Calculated properties

crystal, symmetry, case, functional, result
SnPt4(001), #74, 22.0 Å film, HSE06 hybrid DFT, D(E) averaged from about 0.2 eV below to about 0.2 eV above EF 0.548 states/eV per atom
ZnCo3, #187, -, r2SCAN meta-GGA, D(E) averaged from about 0.2 eV below to about 0.2 eV above EF 0.808 states/eV per atom; average vF 2.854 10⁵ m/s; spin polarisation of the electronic states near the Fermi level -64.70 %; max. atomic spin moment ms 1.928 Bohr magnetons
Mo4W3Ta2(11-20), #164, 6.7 Å film, r²SCAN+SOC, D(E) averaged from about 0.2 eV below to about 0.2 eV above EF 0.879 states/eV per atom
ordered TiIn0.5Ga0.5(110), #123, 8.1 Å film, DFT-LDA, D(E) averaged from about 0.2 eV below to about 0.2 eV above EF 1.112 states/eV per atom
CuLuAs2(100), #129, 9.5 Å film, DFT (PBEsol), D(E) averaged from about 0.2 eV below to about 0.2 eV above EF 0.314 states/eV per atom
GaAuNi2(001), #51, 12.3 Å film, HSE06 hybrid DFT, D(E) averaged from about 0.2 eV below to about 0.2 eV above EF 0.359 states/eV per atom
TiPt4, -, "(001) film, about 14 Å thick (on the ordered crystal's own axes), with Ir for the outermost Pt", HISS+SOC, D(E) averaged from about 0.2 eV below to about 0.2 eV above EF 0.503 states/eV per atom
Pt7Rh3, -, "(100) surface slab, about 14 Å thick ({110} on the underlying cubic axes)", DFT (PBEsol), D(E) averaged from about 0.2 eV below to about 0.2 eV above EF 1.866 states/eV per atom